Calculated properties

At the r2SCAN level, hexagonal intermetallic Ta<sub>4</sub>Nb<sub>3</sub> in P6/mmm shows a formation energy per atom of 0.13 eV/atom.